Calculated properties

Formula; Space group; Theory; Ionization potential (IP) [eV]
(100) Cu2ZnSiTe2Se2 surface; C2; r2SCAN meta-GGA; 4.73